DFT results

According to rev-vdW-DF2, inward diffusion of O at the Al/Ru-terminated RuAl(110) surface (the most weakly bound atom of an adsorbed layer of 10.5 O atoms/nm² (8 per cell), with the others left on the surface, from its most stable site on the surface to that up to 2.15 Å deep) (remark: not checked against measurements; the saddle leads to a state with another adatom moved) has an effective barrier for the overall process, ZPE not included of 1.18 eV, a ZPE correction to Ea of -0.02 eV and a pre-exponential factor at 300 °C of 6.7e+12 s⁻¹. According to PBEsol on HSE06 geometries, interstitial H (charge +1; at the interface; nearest its centre are H at 0.0 Å, O at 1.0 Å and In at 2.6 Å) in a stack of HfO2 on the In-terminated (001) face of InP (remark: atoms' shifts narrowly missed their lab check; one small model of the interface) has a defect-induced O 1s core-level binding-energy shift without final-state effects, for an individual atom 1.0 Å from the defect centre of 1.37 eV, an initial-state contribution to the defect-induced In 3d binding-energy shift ΔEB, averaged over 2 atoms at a distance of 2.6 Å from the defect center of 0.37 eV, a defect-induced O 1s core-level binding-energy shift without final-state effects, for an individual atom 2.7 Å from the defect centre of 0.18 eV, a defect-induced Hf 4f core-level binding-energy shift without final-state effects, for an individual atom 2.9 Å from the defect centre of 0.25 eV, a defect-induced P 2p core-level binding-energy shift without final-state effects, for an individual atom 2.9 Å from the defect centre of 0.20 eV and a defect-induced O 1s core-level binding-energy shift without final-state effects, for an individual atom 2.9 Å from the defect centre of 0.19 eV. At the r2SCAN+rVV10 level, the band of the Hf-O stretch of OH bonded to Hf (mixed with the bend of OH bonded to Hf; the 3rd highest in wavenumber of 3 such; 2 modes per cell) at the reacting site before the step Hf-O-H* + GaMe3 → Hf-O-GaMe2* + CH4 (earlier: HfCl4 binds at O-H and loses Cl as HCl, then H2O replaces the grafted group's Cl with OH, releasing HCl (three times)) on (101)-oriented alpha-cristobalite SiO2 with 4.9 Q3 Si-OH surface sites per nm² (lateral cell size 1.6 nm²) (remark: not checked against measurements) shows an IIR per cell (E ⊥ surface) of 14 km/mol. At the RPBE//rev-vdW-DF2 level, H loss from SiH2Cl2* to give SiHCl2* and H* on the Si-terminated (10-12) facet of TaSi2 already carrying 9.2 Cl adatoms per nm² (simulation cell of 1.53 nm² in the surface plane) (remark: the layer has a lower arrangement that the search missed; the barrier may be too high, as the path starts above the reactants' lowest state; the surface itself rearranges; counts from the reactant's rearranged layer; the top may be too high, as its layer is in a higher form than the reactant's; may include a further rebuilding of the surface; the layer is metastable) shows an apparent activation energy relative to the gas-phase reactant of 3.49 eV.